DFT results

crystal & system & method & remark & result \\
\hline
the aqueous cleavage of the Si-O bond of SiF3-OSiH3 (a cluster model of SiO2) by water & 6 further explicit waters, in pure water, associative path & ωB97M-V/SMD//B3LYP-D4 & this method missed its lab check; rough, as its top isn't a saddle & maximum Gibbs energy rise from the reactants or any on- or off-path minimum to a later transition state at 25 °C 31.7 kJ/mol; log10 of the Eyring rate constant per bond (s⁻¹) in pure water at 25 °C 7.2 \\
aqueous-phase scission of the Si-C linkage by F⁻ in the Si(OH)$_3$-CH$_3$ cluster representing a low-κ organosilicate dielectric & no further explicit solvent waters, etchant at 1 M, associative pathway & ωB97M-V/SMD//B3LYP-D4 & this method missed its lab check; B3LYP-D4 and ωB97M-V disagree, so the saddle may be misplaced; with so few waters the barrier may be far off & largest free energy barrier at 25 °C measured from the reactants or any preceding minimum 112.8 kJ/mol; log10 of the per-bond transition state theory rate in s⁻¹ at 25 °C in 1 M etchant -7.0; log_10 of the per-bond second-order Eyring rate constant (M⁻¹ s⁻¹) at 25 °C in the dilute limit -1.2 \\
aqueous cleavage of the Si-O bond of the silicon oxynitride cluster model Si(NH$_2$)(OH)$_2$-OSiH$_3$ by HF$_2$⁻ with NH$_4$⁺ & associative route in 1 M pre-associated etchant with 3 extra explicit solvent waters, an alternative to the lowest-lying route located & r²SCAN-D4/SMD//B3LYP-D4 & this method missed its lab check; the vibrations don't confirm a saddle & largest free energy barrier at 25 °C measured from the reactants or any preceding minimum 63.1 kJ/mol \\
the aqueous oxidation of the Ge-H bond of Ge(SiH3)3-H (a cluster model of SiGe) by H2O2 with HF & 3 further explicit waters, etchant at 1 mol/L, its parts already together, one-step oxidation & PBE0-D3(BJ)/SMD//B3LYP-D4 & this method missed its lab check; B3LYP-D4 and ωB97M-V disagree, so the saddle may be misplaced; ωB97M-V's barriers for Ge and SiGe are far above those from measured etch rates & largest free energy barrier at 25 °C measured from the reactants or any preceding minimum 114.5 kJ/mol; log10(k$_{Eyring}$/s⁻¹) per bond at 25 °C with 1 mol/L pre-associated etchant -7.3 \\
the aqueous cleavage of the Hf-O bond of Hf(OH)3-OTi(OH)3 (a cluster model of doped or mixed HfO2) by H3PO4 & 3 further explicit waters, etchant at 1 mol/L, an alternative to the lowest path found, a path on which the metal first binds the new group & r²SCAN-D4/SMD//B3LYP-D4 & this method missed its lab check; the metal has fewer neighbors than in many solids, so may react far more easily than its film; the metal may hold too few waters; ωB97M-V's barriers on metals are below measured ones; forms with a further bridge, which can be much lower, were left out & largest free energy barrier at 25 °C measured from the reactants or any preceding minimum 66.4 kJ/mol \\
Si-Si bond oxidation of SiH(OSiH$_3$)$_2$-SiH$_3$ (cluster model of silicon's native oxide) by H$_2$O$_2$ with HCl in aqueous solution & one-step oxidation by 1 molar preassociated etchant with 3 added explicit waters & ωB97M-V/SMD//B3LYP-D4 & this method missed its lab check & largest free energy barrier at 25 °C measured from the reactants or any preceding minimum 117.2 kJ/mol; log10(k$_{Eyring}$/s⁻¹) per bond at 25 °C with 1 mol/L pre-associated etchant -7.7 \\
Si–H oxidation in Si(SiH$_3$)$_3$–H (Si model cluster) by HO$_2$⁻(aq) & 4 more waters included explicitly, 1 mol dm⁻³ etchant, oxidation proceeds stepwise & r²SCAN-D4/SMD//B3LYP-D4 & this method missed its lab check & largest free energy barrier at 25 °C measured from the reactants or any preceding minimum 51.6 kJ/mol; log10 of the per-bond transition state theory rate in s⁻¹ at 25 °C in 1 M etchant 3.8 \\
Ge-Si bond breaking by HF(aq) plus H$_3$O⁺(aq) in SiGe modeled as a GeH$_2$(OH)-SiH$_3$ cluster & 3 additional explicit water molecules, 1 M preassociated etchant, direct pathway without adduct formation & ωB97M-V/SMD//B3LYP-D4 & this method missed its lab check; ωB97M-V's barriers for Ge and SiGe are far above those from measured etch rates & largest free energy barrier at 25 °C measured from the reactants or any preceding minimum 170.1 kJ/mol; log10(k$_{Eyring}$/s⁻¹) per bond at 25 °C with 1 mol/L pre-associated etchant -17.0 \\